crystal, space group, method, remark, result, experiment
Au3NbTe4, #215, PBEsol, -, V/N 30 Å³ per atom, -
Mn2FeCoN4, #82, r2SCAN, -, N(E) within ~0.2 eV of E_F 0.729 states/eV per atom, -
CsMnI3, #221, PBEsol, -, m_h* (harmonic average over directions) 0.498 mₑ; maximum atom-resolved spin moment 4.097 Bohr magnetons, "CsMnI3 (phase not stated): ordered moment = 3.7 μB (for Mn, at 0 K, neutron diffraction)"
LaAgGe2Al, #119, PBEsol, -, V/N 20 Å³ per atom, -
CsRbAgBi, #11, MS0, -, E_f -0.4 eV per atom, -
Sc2Cu2Sn, #127, PET-MAD-S 1.6 (machine-learned potential), -, E_f -0.5 eV per atom, -
Li2HgSiSSe3, #8, HSE06, -, calculated band-gap energy 2.3 eV, -
NbNiSi, P4/nmm, vdW-DF-cx, doubtful: it includes the strain energy of another functional's geometry, E_f -0.7 eV per atom, -